Computed values

Sr4Ti3O10 [I4/mmm] (+1.5% shear strain between [110] and [001]) was studied in PET-MAD-S 1.6+D3(BJ) (machine-learned potential), where its energy relative to the unstrained cell equals 0.749 meV/atom and its shear stress equals 1.300 GPa.
Ga<sub>3</sub>B<sub>2</sub>P<sub>2</sub>Sb<sub>3</sub> [I-4m2] was studied in SevenNet-l3i5 (machine-learned potential) (remark: doubtful: it relaxed to a cell whose proportions differ from the given one's by over 8%), where its formation energy equals 0.07 eV/atom.
Cu<sub>2</sub>PtSc<sub>3</sub> [P4/mmm] was studied in DFT (r2SCAN), where its density equals 7.344 g/cm³, its mean distance to the nearest neighbour equals 2.810 Å, its lattice constant a equals 3.277 Å, its lattice constant c equals 9.626 Å and its mean distance from the Cu site to its 8 nearest neighbours equals 2.814 Å.
Within DFT (r2SCAN), In<sub>5</sub>GeS<sub>4</sub> [I4/m] is found to have a reflectance at 589 nm of 43.99 %, a refractive index at 589 nm of 2.569, an extinction coefficient at 589 nm of 2.368, a refractive index at 193 nm of 1.261 and an extinction coefficient at 193 nm of 2.000.
PbGe2Br6 [C2/m] was studied in SevenNet-l3i5 (machine-learned potential) (remark: without LO-TO splitting), where its highest zone-center phonon frequency equals 213 cm-1.
AlAuTi [P6<sub>3</sub>/mmc] ((10-10)-plane biaxial strain: +0.75%) was studied in DFT (r2SCAN), where its density of states within about 0.2 eV of the Fermi level equals 0.876 states/eV per atom, its energy relative to the unstrained cell equals 1.364 meV/atom and its mean in-plane stress, positive in tension equals 1.741 GPa.
Within DFT (r2SCAN), AuV [P4/mmm] (+1.5% axial strain in the [001] direction) (remark: doubtful) is found to have a density of states within about 0.2 eV of the Fermi level of 1.175 states/eV per atom and a uniaxial stress, positive in tension of 1.254 GPa.
Within BEEF-vdW, WMoS2Te2 [P-3m1] (remark: doubtful: it includes the strain energy of another functional's geometry) is found to have a formation energy of -0.44 eV/atom.
Hg<sub>4</sub>PbS<sub>3</sub>Se<sub>2</sub> [Imm2] was studied in DFT (r2SCAN), where its mean electron effective mass equals 0.12 m_e.
Au<sub>2</sub>Ba [P6/mmm] was studied in PET-OMat-S (machine-learned potential), where its shear modulus (Hill average) equals 15.45 GPa, its Young's modulus (Hill average) equals 41.49 GPa, its elastic constant C11 equals 80.32 GPa, its elastic constant C12 equals 58.56 GPa, its elastic constant C13 equals 24.39 GPa and its elastic constant C33 equals 49.93 GPa.
Within SCAN0, C<sub>16</sub>H<sub>4</sub>F<sub>6</sub>P<sub>2</sub>Se<sub>2</sub> [P-1] is found to have a calculated smallest direct gap of 3.062 eV.
TiMn<sub>2</sub>NiO<sub>6</sub> [R3] was studied in hybrid DFT (HSE06), where its calculated band gap equals 2.15 eV.